Simulation summary

r2SCAN meta-GGA gives diffusion of the Ti self-interstitial along the (101) twin boundary in C54 TiSi2 (axes ordered a < b < c) (remark: not checked against measurements) an E_segr vs the same defect in bulk TiSi2 (<0 = bound) of 0.03 eV.